First-principles data

low-density amorphous InGaZnO$_4$ (4.75 g/cm³), Zn atom (neighbours O at 1.89, 1.96, 1.96 and 2.07 Å; nearest metal Ga at 2.99 Å; 5.54 Å from the defect) at an O vacancy holding one H (charge 0; as H on metal; the missing O was bonded to 2 In and 1 Zn; nearest metals Zn at 1.7 Å, In at 2.3 Å, In at 2.4 Å, Ga at 3.2 Å and Ga at 3.7 Å) by LAK on r2SCAN geometries (remark: not checked against measurements; a learned potential made the glass; the isotropic part lacks core polarization; this form is never the stable one in HSE06) → ⁶⁷Zn isotropic hyperfine parameter A$_{iso}$ 11.0 MHz, principal ⁶⁷Zn HFCC (smallest in magnitude) 9.9 MHz, ⁶⁷Zn hyperfine coupling A$_{yy}$ (intermediate-magnitude principal value) 10.3 MHz, largest-magnitude principal component of the zinc-67 hyperfine interaction 12.9 MHz
c-Ge (Fd-3m) at a substitutional Sn doping level of 6.8×10²⁰ cm⁻³ (atomic fraction 1.56%), neutral dopants in a periodic supercell, undoped r2SCAN lattice parameters by DFT (r2SCAN) (remark: not checked against measurements) → calculated E$_g$(strained) − E$_g$(unstrained) for the dopant-induced lattice strain alone -0.026 eV
detachment of the CH$_2$CHCHCHCHCH ring from Ru(cyclo[CH$_2$CHCHCHCHCH])(C$_6$H$_6$)* on Ru(10$\bar{1}$5), with the ring and Ru(C$_6$H$_6$) both remaining adsorbed by r2SCAN+rVV10//rev-vdW-DF2 (remark: this method puts whole depositions too far uphill) → ΔE$_{rxn}$ (species adsorbed separately) -0.52 eV
methylated amorphous SiO2 (a model of SiOCH), with 2.8 Si-CH3 and 1.4 OH per nm², reaction tBuCOOH → C5H10O2(CH3)* (in which the surface's Si-C bond parts, with what it took from the surface in brackets; tBuCOOH = pivalic acid), 1.45 nm² cell by optB88-vdW//r2SCAN+rVV10 (remark: r2SCAN+rVV10 missed its lab check on barriers; one patch of a glass that a learned potential made; the slab may have a lower form) → activation energy from the adsorbed state 3.39 eV, energy of the transition state with respect to the separated reactants 2.35 eV
bixbyite indium sesquioxide [Ia$\bar{3}$, cubic], Cl substituting for O, [defect] = 1×10²⁰ cm⁻³, q = +1, ignoring scattering from mobile carriers by HSE06 (partly with r2SCAN force constants) + T-matrix and Boltzmann transport (remark: the same calculation in r2SCAN missed its lab check on dopants that give free carriers; the defect's scattering is probably a little low) → average inverse relaxation time for phonon-defect scattering at 0.5 THz 0.018 ns⁻¹, average inverse relaxation time for phonon-defect scattering at 1 THz 0.31 ns⁻¹, average inverse relaxation time for phonon-defect scattering at 1.5 THz 2.0 ns⁻¹, average inverse relaxation time for phonon-defect scattering at 2 THz 12 ns⁻¹, average inverse relaxation time for phonon-defect scattering at 3 THz 50 ns⁻¹, average inverse relaxation time for phonon-defect scattering at 4 THz 47 ns⁻¹
the aqueous conversion of [Ca(SO4)(H2O)5] (distorted pentagonal bipyramidal, singlet, ligand bound by 2 sulfuryl O) to [Ca(SO4)(H2O)7] (square antiprismatic, singlet, ligand bound by 1 sulfuryl O), balanced by liquid water; ligand, in any protonation state: sulfate by PBE0-D3(BJ)/SMD//B3LYP-D4 with no outer waters (remark: not checked against measurements) → standard Gibbs free energy change at 25 °C 14.5 kJ/mol
sphalerite-structure Al$_{0.75}$Sc$_{0.25}$N:B (8.33 at.% of cations), fully relaxed, single Al$_{32}$Sc$_{12}$B$_4$N$_{48}$ SQS by DFT (PBEsol) (remark: not checked against measurements) → lattice parameter a 4.452 Å
EtSH adsorbed on bare C54-TiSi2(001), molecularly adsorbed at 0.64 per nm² by r2SCAN+rVV10 (remark: the thin slab distorts; the surface is metastable, as it has a lower form) → net Bader charge of the adsorbate -0.03 e, ΔΦ -0.47 eV
an isolated pair of neutral I and Lu atoms, lowest electronic state found, relative to the separate atoms by scalar-relativistic ωB97M-V (remark: not checked against measurements) → energy relative to the separated atoms at R = 0.4 Å 8217.1 eV, energy relative to the separated atoms at R = 0.45 Å 5647.5 eV, energy relative to the separated atoms at R = 0.5 Å 4007.2 eV, energy relative to the separated atoms at R = 0.6 Å 2173.1 eV, energy relative to the separated atoms at R = 0.7 Å 1240.3 eV, energy relative to the separated atoms at R = 0.8 Å 732.3 eV
gas-phase reaction LaH3 → LaH2 + H by PBE0-D3(BJ) → La-L bond length in the reactant (L = leaving ligand, bound through H) 2.088 Å, total Wiberg-Mayer bond order to the dissociating ligand 0.90, relaxed force constant of the breaking bond 107 N/m, Bader charge of the leaving ligand in the reactant -0.63 e, D$_e$ to unrelaxed fragments 287 kJ/mol
GaN(10$\bar{1}$0) slab with each top Ga terminated by a single NH$_2$ and each top N by a single H, N atom (in C6H6N; bonded to H and C, and to Ga of the surface; accepting an H bond from N, donating an H bond to N) of the adsorbed product of the step NH2* + aniline → NHPh* + NH3, θ = 1.01 nm⁻² by HSE06 ΔSCF on r2SCAN+rVV10 geometries (remark: not checked against measurements; the product may have lower forms) → N 1s BE shift (ref. N bonded to 2 H and C in PhNH2 gas) -3.23 eV
gas-phase reaction WBr6 + H2 → WHBr5 + HBr by PBE0-D3(BJ) (remark: not checked against measurements) → ΔH_298K for the reaction 53.4 kJ/mol, entropy of reaction at 298 K and 1 bar 67 J/(mol K)
orthorhombic antipolar ZrO$_2$ (space group No. 61, Pbca) containing cerium on 25% of its cation sites, fully relaxed, single Zr$_{24}$Ce$_8$O$_{64}$ SQS by r2SCAN+rVV10 → shortest cell edge in the pseudocubic setting 5.156 Å, middle pseudocubic lattice parameter 5.186 Å, longest edge of the pseudocubic cell 5.326 Å
bare buckled-dimer Si(100)-p(2×2) + Cl (6.8 nm⁻²), recoil ejection of SiCl from the surface, 9.526 eV center-of-mass recoil of SiCl along the outward normal, with its Si atom 1.94 Å below the highest atom and 3 Si-Si bonds to the substrate, cell area 1.18 nm², T = 0 K, one trajectory by r2SCAN molecular dynamics → sum of the sphere-projected local magnetic moments on the SiCl at 120.14 fs 0.16 Bohr magnetons, sum of the sphere-projected local magnetic moments on the SiCl at 153.33 fs 0.24 Bohr magnetons
4H-carborundum, Y substituting for Si, 4H, Si(k) site, q = -1, defect concentration 1×10²⁰ cm⁻³, free-carrier scattering neglected by HSE06 (partly with r2SCAN force constants) + T-matrix and Boltzmann transport (remark: the same calculation in r2SCAN missed its lab check on dopants that give free carriers; from a small supercell, whose images affect the defect strongly) → average defect scattering rate of 2 THz phonons from mass contrast alone 0.40 ns⁻¹, average defect scattering rate of 3 THz phonons from mass contrast alone 2.6 ns⁻¹, average defect scattering rate of 4 THz phonons from mass contrast alone 13 ns⁻¹, average defect scattering rate of 6 THz phonons from mass contrast alone 260 ns⁻¹, average defect scattering rate of 8 THz phonons from mass contrast alone 98 ns⁻¹, average defect scattering rate of 12 THz phonons from mass contrast alone 59 ns⁻¹
amorphous Al2O3 on amorphous SiO2, Al atom (bonded to 4 O at 1.75 to 1.80 Å; 2.4 Å from the defect's centre; 4.2 Å into the amorphous Al2O3 from the interface) at an O vacancy (charge +2; 4.4 Å into the amorphous Al2O3 from the interface) in a stack by r2SCAN ΔSCF on HSE06 geometries (remark: atoms' shifts narrowly missed their lab check; one small model of the interface; includes a wider rearrangement of the stack; the frozen core made Al's shifts 12% off in test molecules; not converged with the cell's size) → Al 2p core-level shift (CLS) referenced to the same atom in the defect-free cell 2.17 eV